DFT results

r²SCAN run on VW [Pm-3m], Ti_V center, 1 out of 16 finished: substitution energy E_sub = 0.52 eV